Computed values

amorphous In-Ga-O with In:Ga = 1:1, O atom (of those within 4 Å) whose 1s level changes most at an O vacancy holding one H (charge +1); HSE06 on r2SCAN geometries (remark: such values missed their lab check; a learned potential made the glass; some sites aren't minima in HSE06; some sites include a lasting rearrangement of the glass); site-averaged magnitude of C_Q for ¹⁷O coordinated to 2 In and 2 Ga (4 sites): 2.71 MHz; site-averaged magnitude of C_Q for ¹⁷O coordinated to 3 In and 1 Ga (3 sites): 2.69 MHz; average of abs(C_Q) for oxygen-17 over the 4 sites where it is bound to 4 In: 2.41 MHz; site-averaged magnitude of C_Q for ¹⁷O coordinated to 1 In and 2 Ga (3 sites): 4.74 MHz